compound & space group & system & functional & remark & result \\
\hline
an isolated pair of neutral S and Te atoms & - & lowest electronic state found, spin-unrestricted & scalar-relativistic r2SCAN & the basis may hold a barely bound electron too tightly & difference between the numbers of majority- and minority-spin electrons at 0.4 Å 0.00 \\
layered hexagonal (held flat) ZnO with Mg on 50% of the cation sites, with the dopants filling whole columns along c & - & stress-free, Zn24Mg24O48 cell & r2SCAN & the same calculation in HSE06 missed its lab check & theoretical bandgap energy (counting any defect levels) 2.13 eV \\
BN & F-43m & Ge on B's site at the intrinsic stacking fault on (111), charge +1 & r2SCAN & not checked against measurements & dopant segregation energy at the site closest to the fault plane, taken from the side of the polar fault with the lower dopant energy, negative values meaning segregation is favored -0.242 eV \\
amorphous HfO2 with 6.7 OH per nm² & - & reaction [CHO2]* + HfCl4 → Cl* + [CHO2]HfCl3* at a full inhibitor layer of HCOOH (bound by HCOOH + OH* → CHO2* + H2O; 6.7 per nm²), less one molecule per cell,, 1.19 nm² cell & HSE06-D3(BJ)//r2SCAN+rVV10 & not checked against measurements; from a constrained structure, not a true saddle; one patch of a glass that a learned potential made & apparent barrier (transition state vs. separated reactants) -1.03 eV; activation energy from the adsorbed state 0.36 eV \\
bond scission of adsorbed CH2CCHC that gives CHCCHC* and H* on nickel (111) & - & - & optB88-vdW//rev-vdW-DF2 & not checked against measurements & ΔE_rxn (species adsorbed separately) -0.14 eV \\
bare W(110) & - & C atom (in C4H4; bonded to H and C, and to 3 W of the surface) of reacted thiophene (split into C4H4 (on W) and S (on W)), coverage 0.88 per nm² & RPBE ΔSCF on r2SCAN+rVV10 geometries & not checked against measurements; other products may be lower & core-level C 1s binding-energy shift (relative to C bonded to H, C and S in gaseous thiophene, after adding the adsorbate-free surface's work function) -2.16 eV \\
adsorbate-free Ru (0001) facet & - & intact adsorbed acetone, adsorption density 0.99 nm⁻² & r2SCAN on r2SCAN+rVV10 geometries & - & Φ (with adsorbate) 4.30 eV \\
metathesis reaction BCl3 + SiH3N(CH3)2 → BCl2N(CH3)2 + SiH3Cl in the gas phase & - & - & PW6B95-D3(BJ)//ωB97X-D3(BJ) & not checked against measurements & ΔrH(298 K) -108.9 kJ/mol \\